Calculated properties

| compound | case | method | density [g cm⁻³] | ω_eff of the polar phonons [cm⁻¹] |
|---|---|---|---|---|
| ZrO₂:(Y,W) in the polar Pca2₁ phase, on 12.5% and 6.25% of cation sites respectively | unstressed, disorder represented by a single Zr₂₆Y₄W₂O₆₄ quasirandom cell | r2SCAN+rVV10 | 6.202 | 292 |